Calculated properties

compound, case, theory, internuclear distance of the aluminum-fluorine bond [Å], Al-N bond length (min) [Å], maximum Al–N bond length [Å], d(Al–N_ads) [Å]
"AlN(10-10), with one F on each top Al and one H on each top N", "surface Al atom (bonded to F and 3 N, and to N of the adsorbate; 1.2 Å below the adsorbate-free surface's top heavy atom) beside intact adsorbed Hf(NMe2)4, coverage 1.08 per nm²", r2SCAN+rVV10, 1.82, 1.93, 2.05, 2.16